Calculations on a substitutional technetium impurity at the gallium site in monoclinic InGaZnO4 [P2/m] (with its cations ordered, net spin 1 μB at charge +3 and 2 μB at charge +2) with r2SCAN (remark: one charge would lose its carrier to a band; such barriers missed their lab check, and real ones can be far lower) yield a classical hole-capture energy barrier from the crossing of the configuration-coordinate curves, initial charge +2 of 0.33 eV.
With HSE06, we obtain for Rh in an interstitial position ($\mathrm{Rh_{i}}$) in β-trisilicon tetranitride (net spin 1 μB at charge 0 and 0 μB at charge -1) (remark: the carrier changes its orbital on the way; such barriers missed their lab check, and real ones can be far lower) a classical electron-capture energy barrier from the crossing of the configuration-coordinate curves, initial charge 0 of 0.21 eV and a Marcus activation energy for electron capture by the defect in charge state 0 of 0.13 eV.
Calculations on Mo substituting for Zr (MoZr) in m-zirconium(IV) oxide (net spin 2 μB at charge 0 and 3 μB at charge -1) with r2SCAN (remark: from an extrapolated curve; such barriers missed their lab check, and real ones can be far lower) yield a classical electron-capture energy barrier from the crossing of the configuration-coordinate curves, initial charge 0 of 0.02 eV and a Marcus activation energy for electron capture by the defect in charge state 0 of 0.02 eV.
With HSE06, we obtain for interstitial N in monoclinic HfO2 [P21/c] (net spin 1 μB at charge -2 and 0 μB at charge -3) (remark: one charge is never the lowest (negative U); the same atoms are lower as another defect; the carrier changes its orbital on the way; the host also self-traps holes; from an extrapolated curve; such barriers missed their lab check, and real ones can be far lower) a classical hole-capture energy barrier from the crossing of the configuration-coordinate curves, initial charge -3 of 0.35 eV.
Calculations on Sc at a substitutional site (ScSi) in diamond cubic elemental silicon (net spin 1 μB at charge 0 and 0 μB at charge -1) with HSE06 (remark: from an extrapolated curve; such barriers missed their lab check, and real ones can be far lower) yield a classical hole-capture energy barrier from the crossing of the configuration-coordinate curves, initial charge -1 of 0.02 eV and an activation barrier for capture of a hole at charge -1, Marcus model of 0.02 eV.
Calculations on Al on In's site in bixbyite In2O3 [Ia-3] (on the In site with 6 O neighbours at a mean 2.18 Å, net spin 1 μB at charge +1 and 0 μB at charge 0, in a metastable form at charge +1) with DD-r2SCAN (remark: such barriers missed their lab check, and real ones can be far lower) yield a classical electron-capture energy barrier from the crossing of the configuration-coordinate curves, initial charge +1 of 0.29 eV.
With HISS, we obtain for interstitial Ga in β-Ga2O3 [C2/m] (net spin 1 μB at charge +2 and 0 μB at charge +1) (remark: one charge is never the lowest (negative U); such barriers missed their lab check, and real ones can be far lower) a classical electron-capture energy barrier from the crossing of the configuration-coordinate curves, initial charge +2 of 0.00 eV and a Marcus activation energy for electron capture by the defect in charge state +2 of 0.01 eV.
Calculations on P on N's site in wurtzite GaN [P63mc] (net spin 1 μB at charge +1 and 0 μB at charge 0) with r2SCAN (remark: one charge would lose its carrier to a band; depends on the cell's size; such barriers missed their lab check, and real ones can be far lower) yield a classical hole-capture energy barrier from the crossing of the configuration-coordinate curves, initial charge 0 of 0.10 eV and an activation barrier for capture of a hole at charge 0, Marcus model of 0.10 eV.
With HISS, we obtain for a vacancy of B in cubic BAs [F-43m] (net spin 1 μB at charge -2 and 0 μB at charge -3) (remark: such barriers missed their lab check, and real ones can be far lower) a classical electron-capture energy barrier from the crossing of the configuration-coordinate curves, initial charge -2 of 0.14 eV and a Marcus activation energy for electron capture by the defect in charge state -2 of 0.12 eV.
With r2SCAN, we obtain for Zn substituting for Si (ZnSi) in α-quartz silicon(IV) oxide (net spin 0 μB at charge 0 and 1 μB at charge -1) (remark: the spin is unsure; a lower electronic state was found; one vibration describes it poorly; such barriers missed their lab check, and real ones can be far lower) a classical hole-capture energy barrier from the crossing of the configuration-coordinate curves, initial charge -1 of 0.09 eV.
Calculations on a Ge vacancy paired with F in an interstitial position ($\mathrm{V_{Ge}}$–$\mathrm{F_{i}}$) in zinc-blende SiGe (an ordered alloy, net spin 0 μB at charge +1 and 1 μB at charge 0) with HSE06 (remark: the same atoms are lower as another defect; one charge is never the lowest (negative U); such barriers missed their lab check, and real ones can be far lower) yield a classical hole-capture energy barrier from the crossing of the configuration-coordinate curves, initial charge 0 of 0.00 eV and an activation barrier for capture of a hole at charge 0, Marcus model of 0.00 eV.
With r2SCAN, we obtain for In substituting for Si (InSi) in 4H-carborundum (on the hexagonal site of Si, net spin 1 μB at charge 0 and 0 μB at charge -1) (remark: from an extrapolated curve; such barriers missed their lab check, and real ones can be far lower) a classical hole-capture energy barrier from the crossing of the configuration-coordinate curves, initial charge -1 of 0.02 eV.
Calculations on Ni at a substitutional site (NiC) in diamond (carbon) (net spin 0 μB at charge +2 and 1 μB at charge +1) with HISS (remark: such barriers missed their lab check, and real ones can be far lower) yield a classical hole-capture energy barrier from the crossing of the configuration-coordinate curves, initial charge +1 of 0.00 eV and an activation barrier for capture of a hole at charge +1, Marcus model of 0.00 eV.
With HSE06, we obtain for N on Ge's site next to Si on Ge's site in diamond-cubic Ge [Fd-3m] (net spin 0 μB at charge +1 and 1 μB at charge 0) (remark: such barriers missed their lab check, and real ones can be far lower) a classical hole-capture energy barrier from the crossing of the configuration-coordinate curves, initial charge 0 of 0.09 eV and an activation barrier for capture of a hole at charge 0, Marcus model of 0.02 eV.